Within r²SCAN, Ag$_{3}$In$_{3}$PbSb [Pm, no. 6] is found to have an average nearest-neighbor distance at the 10-coordinate Pb site of 3.354 Å.